First-principles data

formula	space group	system	method	remark	result
BaAl2SnO6	P4/mmm, no. 123	-	r2SCAN meta-GGA	-	V/N 10.7 A^3/atom
W2Mn4GeSi	P4/mmm, no. 123	-	HSE06 hybrid DFT	without LO-TO splitting	ω_max(Γ) 374 cm^-1
Hf4C2AsSe	P-6m2	-	WC	-	density of states within about 0.2 eV of the Fermi energy 0.324 states/eV per atom
Zr2TiGe6	C222	-	HSEsol	-	density of states within about 0.2 eV of the Fermi energy 0.340 states/eV per atom
SbBN2	P21/m, no. 11	-	HSE06+D3(BJ)	doubtful	density of states within about 0.2 eV of the Fermi energy 0.090 states/eV per atom
VSn4Se10	P-3m1, no. 164	-	BEEF-vdW	-	net spin moment 0.08 μB/atom
Nb5W4Co	P4/mmm	-	SevenNet-l3i5 (machine-learned potential)	not the ground state	modulus of rigidity (Hill average) 47.19 GPa; aggregate Young's modulus Y (VRH) 132.5 GPa; C11 283.7 GPa; C12 203.8 GPa; C13 200.7 GPa; C33 285.4 GPa
LaCo	P63/mmc, no. 194	-	optB88-vdW	doubtful	net spin moment 0.23 μB/atom
Be6CdHgSe8	F-43m	-	DFT-LDA	-	computed E_g^dir 1.884 eV
InWN3	Pmc21, no. 26	+3% biaxial strain in the (001) plane, other dimensions held	AK13	-	optical absorption threshold at 10 per micron 2.120 eV; reflectivity at 589 nm 36.19 %; optical constant n at 589 nm 3.966; 589 nm extinction coefficient 0.449; optical constant n at 193 nm 1.945; 193 nm extinction coefficient 1.575
Sc2AlInS6	Cm, no. 8	-	HSE06+D3(BJ)	doubtful: the cells may differ in a second way, such as a distortion that only some of them made, so their differences needn't come from the stated change	computed E_g^dir 2.597 eV
In2B3N4As	Imm2, no. 44	-	rev-vdW-DF2	-	computed band gap 0.00 eV